Within TASK, an O vacancy near the interface of amorphous Al2O3 on β-Ga2O3(-201) (2.6 Å into the amorphous Al2O3 from interface 2, at a site bonded to 3 Al) (remark: one site in one model; shallow levels aren't counted; includes a wider rearrangement of the stack; a lower structure may be missing) is found to have a stable charge with the Fermi level at the VBM of β-Ga2O3 of 2 e and a stable charge with the Fermi level at the CBM of β-Ga2O3 of 0.00 e.